Compound; System; Functional; Remark; Result
SiH2Cl2 adsorbed on Si-terminated ZrSi2(021) (axes c < a < b); -; rev-vdW-DF2; this method missed its lab check; "adsorption energy, with more negative values meaning stronger binding -0.47 eV; formation energy relative to HCl(g), SiH4(g) and H2(g) -2.06 eV"
NiCp2 adsorbed on bare anatase TiO2(101); coverage 0.86 per nm², intact; HSE06-D3//r²SCAN+rVV10; "not checked against measurements; the gap nearly closes, so it's sensitive to the cell and method"; E_ad (negative values indicate attraction to the surface) -0.82 eV
H2O2 on hydroxylated wz-ZnO(10-10) (3.0 terminal OH, 3.0 bridging OH, 3.0 H2O per nm²); coverage 0.75 per nm², intact; rev-vdW-DF2//r²SCAN+rVV10; not checked against measurements; E_ad (negative values indicate attraction to the surface) -0.81 eV
OH on non-crystalline Si3N4 with surface densities of 4.3 NH2 and 4.3 NH per nm²; coverage 0.86 per nm², intact; r²SCAN+rVV10; "not checked against measurements; one small patch, and a learned potential made the glass; the surface is metastable, as it has a lower form; a bond of the surface opens"; E_ad (negative values indicate attraction to the surface) -2.91 eV
AlMe2Cl adsorbed on AlN(0001), with NH2 on three in four of the top Al atoms and NH3 on the rest; coverage 1.00 per nm², intact; RPBE-D3//r²SCAN+rVV10; "not checked against measurements; the slab has an unscreened polarization field; counts from the monomer, though the vapour can be largely dimers"; E_ad (negative values indicate attraction to the surface) -1.31 eV
dicobalt hexacarbonyl tert-butylacetylene adsorbed on bare monoclinic HfO2(-111); coverage 0.76 per nm², intact; ωB97M-V//r²SCAN+rVV10; "not checked against measurements; at best metastable, as a reacted form is lower in r2SCAN+rVV10"; E_ad (negative values indicate attraction to the surface) -1.83 eV
Si(100)-(2×1) with one Cl on each dimer atom and adsorbed SiCl2; coverage 0.85 per nm², intact; HSE06-D3//r²SCAN+rVV10; "not checked against measurements; at best metastable, as a reacted form is lower in r2SCAN+rVV10"; E_ad (negative values indicate attraction to the surface) -0.37 eV
CH3Cl on Ni(111); -; RPBE//rev-vdW-DF2; the same calculation in rev-vdW-DF2 missed its lab check; "adsorption energy, with more negative values meaning stronger binding 0.14 eV; formation energy relative to CH4(g), HCl(g) and H2(g) 1.08 eV"